CaTlSbCl6 in P312; mBEEF; directional harmonic mean hole mass ⟨1/m_h*⟩⁻¹: 1.803 m₀
CaSn2Br6 in C2/m, 2D sheet, layer count 1; r2SCAN-L; directional harmonic mean hole mass ⟨1/m_h*⟩⁻¹: 1.993 m₀
ordered BaAs2.5P0.5 in Cm; mBEEF; directional harmonic mean hole mass ⟨1/m_h*⟩⁻¹: 0.754 m₀; excess enthalpy over a mechanical mixture of C2/m BaP3 and C2/m BaAs3: 9.639 meV/atom
K3AgH4 in Imm2; DFT (PBEsol) (remark: doubtful); directional harmonic mean hole mass ⟨1/m_h*⟩⁻¹: 1.373 m₀
Fr2ScInCl6 in Fm-3m; DFT (PBEsol); directional harmonic mean hole mass ⟨1/m_h*⟩⁻¹: 0.596 m₀; Voigt–Reuss–Hill shear modulus: 7.61 GPa; E_VRH: 20.42 GPa; stiffness matrix element C11: 46.06 GPa; stiffness matrix element C12: 9.17 GPa
Cs4Pd2Te3Se in Pm; DFT (PBEsol); directional harmonic mean hole mass ⟨1/m_h*⟩⁻¹: 1.732 m₀; Voigt–Reuss–Hill shear modulus: 6.32 GPa; E_VRH: 17.43 GPa; max. Γ phonon freq. (computed cell): 211.4 1/cm; ν (Hill average): 0.379; v_L (polycrystal): 2.386 km s⁻¹
LiSnBr3 in Cmc21; vdW-DF2; directional harmonic mean hole mass ⟨1/m_h*⟩⁻¹: 4.311 m₀
ordered AgInS0.5TeSe0.5 in C2; DFT (r2SCAN); directional harmonic mean hole mass ⟨1/m_h*⟩⁻¹: 0.224 m₀; Voigt–Reuss–Hill shear modulus: 13.72 GPa; E_VRH: 37.19 GPa; excess enthalpy over a mechanical mixture of C2 Ag2In2STe3 and C2 Ag2In2SSe3: 9.460 meV/atom; ν (Hill average): 0.355; v_L (polycrystal): 3.293 km s⁻¹
BiInTe3 in P21/m, sheet, 1 layer; rVV10; directional harmonic mean hole mass ⟨1/m_h*⟩⁻¹: 0.471 m₀
FrCdI3 in C2/m; r2SCAN+rVV10; directional harmonic mean hole mass ⟨1/m_h*⟩⁻¹: 0.764 m₀
RbK2I3 in Immm; vdW-DF3-opt1; directional harmonic mean hole mass ⟨1/m_h*⟩⁻¹: 0.965 m₀
Cs2BaCd2O4 in C2/m; SCAN+rVV10 (remark: doubtful); directional harmonic mean hole mass ⟨1/m_h*⟩⁻¹: 1.975 m₀
ordered InTe0.5Se0.5 in P63mc, 2D sheet, layer count 1; DFT (LDA); directional harmonic mean hole mass ⟨1/m_h*⟩⁻¹: 0.232 m₀
ScNbO4 in C2/m; MS-B86bl; directional harmonic mean hole mass ⟨1/m_h*⟩⁻¹: 5.949 m₀
HfTiSnS6 in Cm; rVV10; directional harmonic mean hole mass ⟨1/m_h*⟩⁻¹: 0.722 m₀
YScGa6Al4N12 in C2; DFT (PBEsol) (remark: doubtful: it relaxed to a cell whose proportions differ from the given one's by over 8%); directional harmonic mean hole mass ⟨1/m_h*⟩⁻¹: 1.930 m₀; optical transition energy (median): 6.679 eV; excess enthalpy over a mechanical mixture of C222 YGa3Al2N6 and C222 ScGa3Al2N6: 2.099 meV/atom
ordered In0.125Ga0.375Al0.5Sb0.125As0.875 in P1; DFT (PBEsol); directional harmonic mean hole mass ⟨1/m_h*⟩⁻¹: 0.117 m₀; excess enthalpy over a mechanical mixture of C2 InGa3Al4As8 and C2 InGa3Al4Sb8: 15.23 meV/atom
VSn2O6 in C2/m; LDA+U; directional harmonic mean hole mass ⟨1/m_h*⟩⁻¹: 1.828 m₀; maximum spin magnetic moment on a single atom: 1.026 Bohr magnetons
Hf2Zr3S7Se3 in Cm, sheet, 2 layers; r2SCAN+D3(BJ); directional harmonic mean hole mass ⟨1/m_h*⟩⁻¹: 0.245 m₀
ordered Sr0.8Ca0.2S in I4/mmm; DFT (PBEsol); directional harmonic mean hole mass ⟨1/m_h*⟩⁻¹: 0.500 m₀; Voigt–Reuss–Hill shear modulus: 35.59 GPa; E_VRH: 87.68 GPa; stiffness matrix element C11: 99.13 GPa; stiffness matrix element C12: 44.94 GPa
ScGaAlP3 in C222; r2SCAN+rVV10 (remark: doubtful); directional harmonic mean hole mass ⟨1/m_h*⟩⁻¹: 0.721 m₀
CaPb2O2Cl2 in C2/m; r2SCAN+rVV10 (remark: doubtful); directional harmonic mean hole mass ⟨1/m_h*⟩⁻¹: 3.015 m₀
Rb5CuBi2 in R-3m; DFT (r2SCAN) (remark: doubtful); directional harmonic mean hole mass ⟨1/m_h*⟩⁻¹: 1.253 m₀
SnPbGe4Si10 in Amm2; mBJ; directional harmonic mean hole mass ⟨1/m_h*⟩⁻¹: 0.196 m₀; optical transition energy (median): 3.949 eV